hybrid DFT (HSE06) predicts that AlBiO3 [Pnma] has an atomic volume of 11 Å³ per atom.